DFT results

## Sc2AlTe2Br5 in C2/m
r2SCAN+D4 results
remark: the crystal is unstable
reaction energy for loss of bromine as a solid: 0.20 eV/atom

## MgZr2Br6 in P-3m1
r2SCAN+rVV10 results
reaction energy for loss of bromine as a solid: 2.14 eV/atom
mass fraction released as Br in the first step: 23.3 %

## Hf2Br6Cl in C2/m
r2SCAN+rVV10 results
remark: the crystal is unstable
reaction energy for loss of bromine as a solid: 1.75 eV/atom

## rubidium tin bromide in Cmcm
r2SCAN+rVV10 results
remark: the crystal is unstable
reaction energy for loss of bromine as a solid: 1.28 eV/atom